## NiAl (nickel monoaluminide) (R-3m), (11-20) surface plane, 9.5 Å thick
PET-OMat-S (machine-learned potential) results
surface energy γ: 1.62 J/m²